First-principles data

formula & space group & case & functional & remark & result \\
\hline
germanium-doped ZrO2 in the polar Pca2_1 phase, Ge on 6.25% of cation sites & - & (111) film at -2% biaxial strain, one quasi-random Zr30Ge2O64 cell, uniform polarization reversal with the polar and spacer layers swapping roles & DFT (PBEsol) & not checked against measurements; probably an upper bound & barrier height for polarization switching 7.6 meV per formula unit \\
Lu-substituted wurtzite AlN (16.7% cation-site substitution) & - & (0001) film at +1% biaxial strain, one quasi-random Al40Lu8N48 cell & r²SCAN+rVV10 & this method missed its lab check & thickness coupling coefficient kt² 14.2 % \\
monoclinic ZrO2(-111) hydroxylated to 4.5 bridged OH groups/nm² & - & C atom (in C6H13S; bonded to 3 H and C) of reacted HexSH (split into C6H13S (on Zr) and H (on O)), coverage 0.75 per nm² & HSE06 ΔSCF on r²SCAN+rVV10 geometries & its lab check passed, but had no case like this; other products may be lower & C 1s binding energy (referenced to the vacuum level of the adsorbate-free surface, calibrated to one measured line) 289.26 eV \\
Si(nPr)Cl3 adsorbed on Si(100)-(2×1), with one OH and one H on each dimer, and every OH on the same side of the row & - & coverage 0.85 per nm², intact & ωB97M-V//r²SCAN+rVV10 & not checked against measurements & adsorption energy (negative if bound) -0.56 eV \\
aqueous-phase deprotonation reaction [Ru(NO3)(H2O)5]²⁺ → [Ru(NO3)(OH)(H2O)4]⁺ + H⁺ & - & ligand, in any protonation state: nitrate & LC-ωPBE-D3(BJ)/SMD//B3LYP-D4 with no outer waters and a literature proton hydration energy & the same calculation in ωB97M-V/SMD missed its lab check; the method's mean absolute error on like measurements is 4.1 log units; a structure keeps a stray imaginary mode & acid dissociation constant (pKa) at 25 °C -1.5 \\
amorphous In-Ga-Zn oxide (In:Ga:Zn = 1:2:1) & - & O atom (bonded to 1 In, 1 Ga and 1 Zn; to 1 In, 2 Ga and 1 Zn without the defect; 2.27 Å from the defect) at an O vacancy (charge +2; the missing O was bonded to 1 Ga and 3 Zn; nearest metals Zn at 2.2 Å, Zn at 2.4 Å, Ga at 2.7 Å, Zn at 2.9 Å and In at 3.5 Å) & r2SCAN meta-GGA & not checked against measurements; a learned potential made the glass; without the cell's charged background, about 0.2 eV higher per unit of positive charge; with the core hole its sign may differ & ΔE_B(O 1s, initial state) with respect to the pristine-film O average -0.60 eV; O 1s binding energy shift in the initial-state approximation, relative to the same atom without the defect -0.20 eV \\
Si_C near the 4H-SiC(1-100)/SiO2 interface & - & 0.2 Å into the amorphous SiO2 from interface 1, at a site bonded to 1 O + 3 Si & HSE06 hybrid DFT & one site in one model; one charge is only metastable; includes a wider rearrangement of the stack; this method missed its lab check; includes rebonding & E_vert(+2 → +1) − E_V in 4H-SiC 0.70 eV; energy gained by relaxing the defect in charge state +1 from the geometry of charge state +2 0.92 eV; 1D configuration coordinate offset ΔQ, charge states +2/+1 10.5 amu^½ Å \\
bare, unpassivated (110) RuAl & - & surface Al atom (bonded to 6 Ru and 2 Al, and to N and Si of the adsorbate; 0.2 Å above the adsorbate-free surface's top heavy atom) beside reacted SiH3(NMe2) (split into C2H7NSi (on Al and Ru) and 2 × H (on Ru)), coverage 1.00 per nm² & PBEsol ΔSCF on r²SCAN+rVV10 geometries & its lab check passed, but had no case like this; other products may be lower & ΔBE(Al 2p3/2) vs. the substrate peak 0.61 eV \\
MoF adsorbed on the Mo(321) surface & - & - & optB88-vdW//rev-vdW-DF2 & the same calculation in rev-vdW-DF2 missed its lab check & reaction energy of formation from solid molybdenum, gaseous HF and gaseous H2 -1.29 eV \\
bare ruthenium(0001) & - & HfI4 adsorbed on a full inhibitor layer of 3-hexyne (bound by hexyne → C6H9* + ½ H2; 3.2 per nm²), less one molecule per cell,, 1.57 nm² cell, gas at 10 Pa & transition-state theory on rev-vdW-DF2//r²SCAN+rVV10 & not checked against measurements; it binds more strongly between the inhibitors; with estimated vibrations & log₁₀ of the equilibrium fractional surface coverage of the undissociated molecule at 250 °C, reactions excluded -10.4 \\
OH/4H-SiC(0001) (one OH on every first-layer Si) & - & MoO2Cl2 adsorbed, 0.98 nm² cell & rev-vdW-DF2//r²SCAN+rVV10 & not checked against measurements; on the hexagonally stacked one of this polytype's two terraces & molecular adsorption energy (negative if bound) -0.33 eV \\
decomposition of adsorbed Ti(HBr)(NH)Br2 to adsorbed Ti(NH)Br2 and adsorbed HBr on N/Ti-terminated TiN(100) & - & - & r²SCAN+rVV10//rev-vdW-DF2 & the same calculation in rev-vdW-DF2 missed its lab check; freeing the products takes more than this barrier; a reactant or product has no intact minimum & reaction barrier measured from the adsorbed reactant 0.11 eV \\
alpha-quartz SiO2 & P3221, No. 154 & Re_Si center, in its lowest form at each charge & r2SCAN meta-GGA & not checked against measurements & (+/0) defect level above the top of the valence band 3.08 eV; dε(+1/0)/dP, referenced to the VBM 46 meV/GPa; pressure coefficient of E_C − ε(+1/0) 47 meV/GPa \\
Si–Si bond cleavage by HF in water at the (100)-like SiH(OH)-Si edge site of the H-terminated Si10 cage cluster & - & 3 further explicit waters, etchant at 1 mol/L, associative path & r²SCAN-D4/SMD//B3LYP-D4 & this method missed its lab check & ΔG‡(25 °C, largest rise from reactants or any earlier minimum) 69.0 kJ/mol; log10 of the Eyring rate constant per bond (s⁻¹) at 25 °C and 1 M etchant 0.7 \\
polar Pca2₁ HfO2 with cation-site fractions of 6.25% Al and 6.25% Ta & - & (001) film at 0% biaxial strain, one quasi-random Hf28Al2Ta2O64 cell & HSE06 on r²SCAN+rVV10 geometries & not checked against measurements & theoretical bandgap energy (counting any defect levels) 5.43 eV \\
Si0.5Ge0.5(100)-(2×1) slab whose dimer atoms each carry one H & - & O atom (bonded to 2 O) of intact adsorbed O3, coverage 0.82 per nm² & r²SCAN ΔSCF on r²SCAN+rVV10 geometries & not checked against measurements; one random arrangement of the alloy; at best metastable, as a reacted form is lower; a bond of the surface opens & initial-state part of the O 1s shift (relative to O bonded to 2 O in gaseous O3) -4.92 eV \\
an SnS-type monolayer of GeSe & - & at +4% strain along the zigzag axis with the other axis held, uniform polarization reversal at fixed lattice & r²SCAN+rVV10 & not checked against measurements & barrier to polarisation reversal 352.17 meV per 4-atom cell \\
cleavage of hydrogen from surface-bound CH3CH2CH2CH2, with CH3CH2CH2CH and H both staying adsorbed, on tetragonal WSi2(112) terminated by silicon & - & - & optB88-vdW//rev-vdW-DF2 & the same calculation in rev-vdW-DF2 missed its lab check; the barrier may be too low, as DFT didn't follow the whole path & reaction barrier measured from the adsorbed reactant 1.66 eV \\
formation of the C2H3F⁺/F⁻ ion pair in electron collisions with free CH2FCHF molecules & - & parent molecule: 1,2-difluoroethyl radical & PBE0-D3(BJ)//ωB97X-D3(BJ) & not checked against measurements & minimum energy thermochemically required for the reaction at 0 K 8.92 eV \\
gaseous TiCp2Cl2⁺ & - & doublet, cation of: dichlorobis(cyclopentadienyl)titanium & ωB97X-D3(BJ) & - & zero-point energy correction 4.731 eV \\
low-density a-InGaZnO4 model with ρ = 5.53 g·cm⁻³ & - & 24 Ga atoms, defect-free, quenched sample 4 & r2SCAN meta-GGA & such values missed their lab check; a learned potential made the glass & average magnitude of the ⁷¹Ga quadrupole coupling constant C_Q over all Ga atoms 14.5 MHz; mean absolute ⁷¹Ga quadrupolar coupling constant C_Q over the 22 sites coordinated by 4 O atoms 15.2 MHz \\
gas-phase dissociation Ti(OiPr)3⁻ → Ti(OiPr)2⁻ + OiPr & - & - & ωB97M-V//ωB97X-D3(BJ) & not checked against measurements & dissociation energy (T = 0 K) 4.17 eV \\
Al/Rh-terminated RhAl(110) with adsorbed Rh(CH2CHCH2)2 & - & - & rev-vdW-DF2 & this method missed its lab check & reaction energy of formation from solid rhodium, gaseous CH4 and gaseous H2 5.02 eV \\
gaseous PtCl3⁻ & - & singlet, anion of: platinum trichloride & ωB97X-D3(BJ) & - & distance from the Pt centre to the nearest ligand Cl atom 2.220 angstrom; maximum Pt–Cl distance (central atom to ligand) 2.286 angstrom; smallest angle between two Pt–Cl bonds at the same Pt atom 96 °; max. bond angle Cl-Pt-Cl 168 ° \\
parallel bilayer of H-WTe2 on H-MoTe2 with its upper layer shifted 5/6 of the cell's long diagonal from AbA AbA stacking & - & sites lettered from the bottom, anions in capitals, strained to a common lattice, AbA BcB is at 1/3 & r²SCAN+rVV10 & not checked against measurements & total energy minus that of the AbA BcB stacking sequence 51.00 meV per unit cell; vertical separation between the closest atomic planes of neighboring layers 3.982 angstrom; dipole potential step (upper vacuum relative to lower vacuum) 32.9 mV \\
gas-phase insertion pathway from SiHCl3 + SiCl2 to SiHCl2SiCl3 & - & - & ωB97X-D3(BJ) & - & activation entropy ΔS‡ at 298 K and 1 bar for the singlet pathway from isolated reactants -167.8 J/(mol K); change in zero-point energy on going from the free reactants to the singlet transition state 2.6 kJ/mol \\
CH2CHI adsorbed on Pt(111) & - & - & detailed balance with unit sticking on r²SCAN+rVV10//rev-vdW-DF2 & the same calculation in rev-vdW-DF2 missed its lab check on binding energies & log10 of the desorption rate constant in s⁻¹ at 200 °C -9.6; log10 of the desorption rate constant in s⁻¹ at 300 °C -4.8; log10 of the desorption rate constant in s⁻¹ at 400 °C -1.5 \\
reaction Al(CH3CH(CH2)CH3)3Cl* + TiCpCl2* → Al(CH3CH(CH2)CH3)2Cl* + Ti(CH3CH(CH2)CH3)CpCl2* on Al-terminated Al3Ti(110) & - & - & harmonic transition-state theory on RPBE//rev-vdW-DF2 & further bonds break past the saddle & log10 of the site-normalized forward rate constant in s⁻¹ at unit coverages, 200 °C -10.9; log10 of the site-normalized forward rate constant in s⁻¹ at unit coverages, 300 °C -7.0; log10 of the site-normalized forward rate constant in s⁻¹ at unit coverages, 400 °C -4.2; common logarithm of the rate constant of the back reaction in s⁻¹ per site, at 300 °C and unit coverages 2.6 \\
alpha-Si3N4 & P31c, No. 159 & Pd_i center & HSE06 hybrid DFT & a lower state may be missing; less sure for a partly filled d or f shell; a charge may not be stable; the carriers may be the host's own; the host's gap may be too narrow; this method missed its lab check & (2-/4-) defect level above the top of the valence band 5.90 eV; (2-/4-) defect level below the bottom of the conduction band 0.23 eV \\
substrate-free HfO2 film 6 cation layers thick, cut parallel to the (001) plane of the tetragonal P42/nmc crystal & - & indexed on a 3.6 × 3.6 × 5.2 Å cell, with 2 × (O added as a peroxide) on each face per 25 Å² cell & r²SCAN on r²SCAN+rVV10 geometries & not checked against measurements & bulk energy difference ΔE, parent phase minus monoclinic (P21/c) phase 147.5 meV per cation \\
gaseous BH2N(C(CH3)(NCH3))(CH3) & - & - & PBE0-D3(BJ) & - & C-C distance 1.48 Å \\
unsupported MgO(110) film (NaCl structure, Fm-3m, 7 cation layers) & - & bare & r²SCAN+rVV10 & not checked against measurements & layer-averaged cation Bader charge (cation layer 1 from the surface, mean of top and bottom) 1.65 e; layer-averaged cation Bader charge (cation layer 2 from the surface, mean of top and bottom) 1.66 e; layer-averaged cation Bader charge (cation layer 3 from the surface, mean of top and bottom) 1.67 e; layer-averaged cation Bader charge (cation layer 4 from the surface, mean of top and bottom) 1.67 e \\